Calculated properties

At the PET-OMat-S (machine-learned potential) level, Ir₈Re (I4/mmm) shows a heat of formation of -0.09 eV atom⁻¹.

At the PET-OMat-S (machine-learned potential) level, Fe₂Ni₂Pt₃ (I4mm) shows a heat of formation of -0.13 eV atom⁻¹.